{"compound": "La₆Te₄SO", "space_group": "C2/m", "method": "r2SCAN meta-GGA", "shortest distance from O to its first shell of neighbours [Å]": 2.669, "longest distance from O to its first shell of neighbours [Å]": 2.761}
{"compound": "Li₃TaO₄", "space_group": "C2/m", "method": "r2SCAN meta-GGA", "shortest distance from O to its first shell of neighbours [Å]": 1.938, "longest distance from O to its first shell of neighbours [Å]": 2.371}
{"compound": "IO₂F", "space_group": "Cc", "method": "rVV10", "shortest distance from O to its first shell of neighbours [Å]": 1.791, "longest distance from O to its first shell of neighbours [Å]": 1.896}
{"compound": "ZnTiO₃", "space_group": "Cmc2₁", "system": "[010] axis strained uniaxially by +3%", "method": "r2SCAN meta-GGA", "remark": "doubtful: two programs disagree under PBEsol", "shortest distance from O to its first shell of neighbours [Å]": 1.863, "longest distance from O to its first shell of neighbours [Å]": 2.144}